PBEsol on HSE06 geometries predicts that a pair made of an As vacancy defect and a Si substitutional on As in As1 Ga1 (charge -1, spin 1/2, about C1 symmetry, nucleus: Ga with 4 As at 2.45 to 2.46 Å, 4.13 Å from the atom with the most spin) (remark: this charge is never the stable one; the isotropic part lacks core polarization) has an isotropic ⁶⁹Ga hyperfine coupling a of 159 MHz and an axial ⁶⁹Ga hyperfine coupling b (A∥ = a + 2b) of 5.21 MHz.
PBEsol on r²SCAN geometries gives a Ta substitutional on Ni in trigonal Al3 Ni2 (#164) (remark: not checked against measurements; may not be converged with the cell's size) a solution energy (against bulk Ta and bulk Ni) of 4.03 eV.
ωB97M-V//ωB97X-D3(BJ) predicts that the post-reaction complex of the ligand exchange W(CH3)Cl4 + Al(CH3)3 → W(CH3)2Cl3 + Al(CH3)2Cl in the gas phase (spin multiplicity 2) (remark: not checked against measurements; strong spin-orbit coupling is left out) has an enthalpy at 298 K relative to the separated reactants of -137.5 kJ/mol.
r²SCAN+rVV10 gives a C atom (in C4O4W; bonded to O and W; one of 4 alike) of the adsorbed product of the step W(CO)5* → W(CO)4* + CO* (earlier: W(CO)6 dissociates at its bond to CO) on bare Al(111) (coverage 0.91 per nm²) (remark: the product may have lower forms) a bond length C-O of 1.15 Å, a bond length C-W of 2.00 Å and a height above the adsorbate-free surface's top heavy atom of 3.4 Å.
RPBE//rev-vdW-DF2 predicts that the reaction Co(EtCp)2(g) + 4 chd(g) → Co(s) + 19/3 C6H6(g) + 6 H2(g) (chd: 1,3-cyclohexadiene) (remark: this method missed its lab check, putting depositions too far uphill) has an electronic reaction energy of -1.28 eV, a reaction free energy with each gas at 1 bar (200 °C) of -6.60 eV, a reaction free energy with each gas at 1 bar (300 °C) of -7.44 eV and a reaction free energy with each gas at 1 bar (400 °C) of -8.31 eV.
r2SCAN gives a pair made of an In vacancy defect and a Si substitutional on In in In1 P1 (charge -1, C1 symmetry, local vibrational mode: the 6th highest of 7, in a phonon gap) (remark: its lab check passed, but had no case like this; a nearby empty level may soften the modes too much) a harmonic wavenumber of 209 cm-1 and a harmonic wavenumber (³⁰Si in place of ²⁸Si at the defect's Si) of 207 cm-1.
RPBE ΔSCF on r²SCAN+rVV10 geometries predicts that a Cl atom (bonded to Ta) of intact adsorbed TaCl5 on pristine NiAl(110) (θ = 1.08 nm⁻²) (remark: not checked against measurements; a charge-transfer final state, so the main line may lie higher) has a core-level Cl 2p3/2 binding-energy shift (relative to Cl bonded to Ta in gaseous TaCl5, a mean over 5 such atoms, after adding the adsorbate-free surface's work function) of -3.51 eV.
rev-vdW-DF2 gives the band of the bend of OH bonded to two Hf (the 2nd highest in wavenumber of 3 such; one mode per cell) at the reacting site after the step O-H* + HfBr4 → O-HfBr3* + HBr on hydroxylated monoclinic HfO2(-111), with 2.3 terminal OH and 2.3 bridging OH per nm² (1.3 nm² cell) (remark: not checked against measurements; the product may have lower forms) an infrared intensity (per cell, field normal to the surface) of 13 km/mol.
PBEsol on HSE06 geometries gives an O vacancy with added NH (charge +6; 0.7 Å into the amorphous In3GaZn2O8 from the interface; nearest its centre are H at 1.2 Å, N at 1.2 Å and O at 1.3 Å) in a stack of amorphous HfO2 on amorphous In3GaZn2O8 (remark: atoms' shifts narrowly missed their lab check; one small model of the interface; includes a wider rearrangement of the stack; atoms move off their sites; the passivant doesn't stay bonded at the defect; a lower structure may be missing) an initial-state O 1s binding-energy shift caused by the defect (one atom 2.9 Å from the defect's centre) of 1.48 eV, an initial-state Zn 2p binding-energy shift caused by the defect (one atom 3.0 Å from the defect's centre) of 1.30 eV, an initial-state O 1s binding-energy shift caused by the defect (one atom 3.0 Å from the defect's centre) of 1.45 eV, an initial-state In 3d binding-energy shift caused by the defect (one atom 3.2 Å from the defect's centre) of 1.39 eV, an initial-state O 1s binding-energy shift caused by the defect (one atom 3.2 Å from the defect's centre) of 1.12 eV and an initial-state Hf 4f binding-energy shift caused by the defect (one atom 3.3 Å from the defect's centre) of 0.91 eV.
r2SCAN predicts that Ta impurity in the Σ17 (410)/[001] symmetrical tilt grain boundary of fcc Cu (A = 0.79 nm² per solute) (remark: not checked against measurements) has a free-surface segregation energy from a substitutional site in bulk Cu (negative if bound) (solute left where the cleavage finds it) of 0.56 eV.
r²SCAN+rVV10 predicts that Ni/Ta(100) (single adatom) has a distance to the nearest Ta atom (at the easiest hop's saddle) of 2.39 Å, a height above the clean surface's outermost atom (at the easiest hop's saddle) of 1.88 Å, a Bader charge (at the easiest hop's saddle) of -0.65 e and a magnitude of its Hirshfeld spin moment (at the easiest hop's saddle) of 0.00 μB.
RPBE//rev-vdW-DF2 gives the reaction CH3CH* → CH2CH* + H* on Rh(100) (remark: not checked against measurements) a reaction energy (each species adsorbed separately) of -0.08 eV.
r²SCAN ΔSCF on r²SCAN+rVV10 geometries predicts that a surface In atom (bonded to 4 O, and to 2 F of the adsorbate; 1.7 Å below the adsorbate-free surface's top heavy atom) beside reacted MoF6 (split into F5MoO (with O from the slab, on In) and F (on In)) on bixbyite (Ia-3) In2O3 with a hydroxylated (111) face carrying bridging OH at an areal density of 3.4 nm⁻² (θ = 0.56 nm⁻²) (remark: its lab check passed, but had no case like this; its calibration, in a metal, may not carry over; other products may be lower) has a core-level In 3d5/2 binding energy (from the vacuum level of the adsorbate-free surface, calibrated to one measured line) of 448.93 eV.
rev-vdW-DF2 gives the reaction Pt(CH3)2(Cp)* → Pt(CH3)2* + (Cp)* on Pt(111) a Pt-C distance in the transition state (breaking bond) of 2.41 Å, a magnitude of the transition state's imaginary frequency (rigid slab) of 92 cm-1, a net Bader charge on the adsorbate in the transition state of 0.25 e and a zero-point correction to the forward barrier of -0.07 eV.
r2SCAN predicts that MgZnO2 (Pmc21) with Ce on 6.25% of the Mg sites (1.3×10²¹ cm⁻³) (ordered alloy, periodic array of neutral dopants, at the undoped r2SCAN lattice, no spin-orbit coupling) (remark: not checked against measurements; dopant states pin the Fermi level, so the carrier count is an estimate) has a band velocity relative to the undoped band's (corrected for the array's band folding, conduction band, at the level that one electron per dopant would reach) of 0.94, a spectral weight kept by the unfolded band (conduction band, at the level that one electron per dopant would reach) of 86 %, a share of the band on Ce (conduction band, at the level that one electron per dopant would reach) of 12 % and a share of the band on the replaced atom before doping (conduction band, at the level that one electron per dopant would reach) of 0.6 %.
TASK on r²SCAN geometries gives MgZnO2 (Pmc21) with 6.25% of the Zn sites occupied by Ta (1.3×10²¹ cm⁻³) (chemically ordered alloy, neutral supercell dopants, host r2SCAN lattice constants, m site symmetry, SOC neglected) (remark: not checked against measurements; another form is close in energy, and other methods may prefer it; dopant states pin the Fermi level, so the carrier count is an estimate) a shift on doping of the lowest level into which the conduction band edge splits of -1.264 eV, a spectral weight of the lowest level into which the conduction band edge splits of 33 %, a shift on doping of the second-lowest level into which the conduction band edge splits of 0.467 eV and a spectral weight of the second-lowest level into which the conduction band edge splits of 58 %.